DFT results

r2SCAN+rVV10 predicts that the (001) surface of PbTe3 [P4/mmm] has a surface energy per unit area of 0.36 J m-2.

r2SCAN meta-GGA gives the (111) surface of Cs2Zn2(SO4)3 [P213] (remark: perhaps lowered by a distortion) a surface energy per unit area of 0.46 J m-2.

r2SCAN meta-GGA gives the (111) surface plane of LuOF [F4̄3m] (remark: may be polar) a surface energy per unit area of 1.25 J m-2.

r2SCAN+rVV10 predicts that the (001) surface plane of ordered Mg₀.₅Zn₀.₅Sb₂ [P2₁/c] has a surface energy per unit area of 0.44 J m-2.

r2SCAN meta-GGA gives the (010) surface of LuZrCdTl5 [Pmmm] a surface energy per unit area of 0.63 J m-2.

r2SCAN meta-GGA predicts that the (100) surface plane of Y₃Sb₅O₁₂ [I4̄3m] has a surface energy per unit area of 0.97 J m-2.

r2SCAN+rVV10 gives the (010) surface plane of KNa₃InGa₃BiSb₁₅ [Pm] a surface energy per unit area of 0.73 J m-2.

r2SCAN meta-GGA predicts that the (111) surface plane of Gd₂Ti₂O₇ [Fd3̄m] (remark: may be polar) has a surface energy per unit area of 1.38 J m-2.

DFT (PBEsol) gives the (011̄1) surface plane of Hf₂O [P3̄m1] a surface energy per unit area of 1.81 J m-2.

r2SCAN meta-GGA gives the (100) surface plane of high-pressure cubic PdF₂ a surface energy per unit area of 0.87 J m-2.

r2SCAN+rVV10 predicts that the (150) surface plane of Ca₄YAsS₄ [Immm] has a surface energy per unit area of 0.64 J m-2.

r2SCAN meta-GGA gives the (100) surface of Ti3GaC4 [Pm-3m] a surface energy per unit area of 1.47 J m-2.